Formula, Case, Theory, Remark, Result
bare α-Al2O3(0001), "ordered monolayer of the carboxylic acid C19H38O2 (R-COOH → RCOO* + H*, R = octadecyl, H* on a surface anion)", rev-vdW-DF2, "not checked against measurements; a small difference, which magnifies errors; at one density or more, a surface atom has sunk, which raises the work function, and another form may be as low", energy change per molecule added on taking the packing density from 2.56 to 3.41 per nm² (negative if energy is released) -4.7 eV
clean Cu(111) single-crystal surface, "ordered monolayer of the thiol C2H6S (R-SH → RS* + ½ H2, R = ethyl)", BEEF-vdW on rev-vdW-DF2 geometries, "not checked against measurements; without the metal adatoms that real thiolates bind; a small difference, which magnifies errors", energy change per molecule added on taking the packing density from 3.64 to 4.55 per nm² (negative if energy is released) -0.9 eV; energy change per molecule added on taking the packing density from 4.55 to 5.21 per nm² (negative if energy is released) -0.5 eV
bare W(110), "inhibitor layer of isopropanol (bound by iPrOH → C3H7O* + ½ H2), 1.48 nm² cell", rev-vdW-DF2//r2SCAN+rVV10, r2SCAN+rVV10 missed its lab check on layers' densities and losses, "ΔE_rxn per added molecule, 0 → 0.7 nm⁻² -1.75 eV; ΔE_rxn per added molecule, 0.7 → 1.3 nm⁻² -1.78 eV; ΔE_rxn per added molecule, 1.3 → 2 nm⁻² -1.76 eV; ΔE_rxn per added molecule, 2 → 2.7 nm⁻² -1.67 eV; ΔE_rxn per added molecule, 2.7 → 3.4 nm⁻² -1.40 eV; ΔE_rxn per added molecule, 3.4 → 4 nm⁻² -0.97 eV"
bare monoclinic HfO2(-111), "ordered monolayer of the phosphonic acid C18H39O3P (R-PO(OH)2 → RPO3H* + H*, R = octadecyl, H* on a surface anion)", r2SCAN+rVV10 on rev-vdW-DF2 geometries, "not checked against measurements; a small difference, which magnifies errors; at one density or more, a proton has passed between the heads, so the equation gives their average form; at one density or more, protons moved, so the layer isn't quite the equation's product", energy change per molecule added on taking the packing density from 2.29 to 4.58 per nm² (negative if energy is released) -3.4 eV
clean (110) facet of Mo, "inhibitor layer of pivalic acid (bound by tBuCOOH → C5H9O* + O* + ½ H2), 1.54 nm² cell", optB88-vdW//r2SCAN+rVV10, r2SCAN+rVV10 missed its lab check on layers' densities and losses; the first product reacted further, "ΔE_rxn per added molecule, 0 → 0.7 nm⁻² -4.00 eV; ΔE_rxn per added molecule, 0.7 → 1.3 nm⁻² -4.16 eV; ΔE_rxn per added molecule, 1.3 → 2 nm⁻² -3.88 eV; ΔE_rxn per added molecule, 2 → 2.6 nm⁻² -3.43 eV; ΔE_rxn per added molecule, 2.6 → 3.3 nm⁻² -1.62 eV"
methyl-functionalized amorphous SiO₂ (model of SiOCH) with 2.8 Si-CH₃/nm² and 1.4 OH/nm², "inhibitor layer of trichloro(propyl)silane (bound by Si(nPr)Cl3 + H* → SiC3H7Cl2* + HCl), 1.45 nm² cell", ωB97M-V//r2SCAN+rVV10, r2SCAN+rVV10 missed its lab check on layers' densities and losses; another form might fill its gaps; one patch of a glass that a learned potential made; the slab may have a lower form; this layer may not form, "ΔE_rxn per added molecule, 0 → 0.7 nm⁻² -0.78 eV; ΔE_rxn per added molecule, 0.7 → 1.4 nm⁻² 0.54 eV"